DFT results

Task: estimate the r2SCAN+rVV10 result for Zr12CsSi12Te8Se4I [Cmmm, no. 65].
Answer: mass per unit volume 5.89 g/cm^3, E_coh per atom 5.33 eV per atom and density of states at the Fermi level 0.159 per eV per atom

Task: estimate the DFT-PBEsol result for CoSrSi [P4/nmm, no. 129].
Answer: mass per unit volume 4.42 g/cm^3, energy relative to competing phases -30 meV/atom and density of states at the Fermi level 0.53 per eV per atom

Q: What does DFT-r2SCAN give for CdNi3Mg8Sb3Te6 [P3m1, no. 156]?
A: The mass per unit volume is 5.50 g/cm^3, the energy relative to competing phases is 58 meV/atom, the E_coh per atom is 3.08 eV per atom and the density of states at the Fermi level is 0.21 per eV per atom.

Q: What does DFT-r2SCAN give for La4CuAl3O12 [P-1]?
A: The mass per unit volume is 6.67 g/cm^3, the energy relative to competing phases is 28 meV/atom and the E_coh per atom is 6.48 eV per atom.

Q: What does DFT-r2SCAN give for Zr3Sr5F22 [P2_12_12, no. 18]?
A: The mass per unit volume is 4.63 g/cm^3, the energy relative to competing phases is -9 meV/atom and the E_coh per atom is 5.70 eV per atom.

Q: What does DFT-r2SCAN give for pyrochlore Ir2La2O7?
A: The mass per unit volume is 8.90 g/cm^3, the energy relative to competing phases is 22 meV/atom, the E_coh per atom is 6.02 eV per atom and the density of states at the Fermi level is 0.38 per eV per atom.

Q: What does DFT-r2SCAN give for CsZr6Se8 [Pmm2]?
A: The mass per unit volume is 5.76 g/cm^3, the E_coh per atom is 5.18 eV per atom and the density of states at the Fermi level is 0.477 per eV per atom.

Task: estimate the r2SCAN+rVV10 result for TaSbN2 [R-3m].
Answer: mass per unit volume 9.42 g/cm^3, energy relative to competing phases 241 meV/atom, E_coh per atom 5.79 eV per atom and density of states at the Fermi level 0.26 per eV per atom